Calculated properties

Crystal; Space group; Case; Functional; Result
In2Al5As4Sb3; R3m, rhombohedral; +0.75% uniaxial strain along [0001]; PET-OMat-S (machine-learned potential); "energy relative to the unstrained cell 0.422 meV/atom; uniaxial stress, positive in tension 0.663 GPa"
TiSn3S4Se4; Pm, monoclinic; +1.5% uniaxial strain along [010]; r²SCAN+rVV10; "longest distance from Ti to its first shell of neighbours 2.662 Å; mean transverse strain -0.412 %"
CaMgZnSi2; I-4m2; on the lattice of CaAgZnSi2; HSE06 hybrid DFT; "elastic constant C33 165.8 GPa; elastic constant C44 48.89 GPa; Poisson's ratio (Hill average) 0.257; longitudinal speed of sound in a polycrystal 6.541 km/s; transverse speed of sound in a polycrystal 3.742 km/s; elastic Debye temperature 466.7 K"
Ta2V4FeIr; Pm, monoclinic; +0.5% uniaxial strain along [010]; r2SCAN meta-GGA; "lattice constant a 4.843 Å; lattice constant b 4.829 Å; lattice constant c 4.868 Å; density 11.87 g/cm³; mean distance to the nearest neighbour 2.463 Å; shortest distance from Ir to its first shell of neighbours 2.680 Å"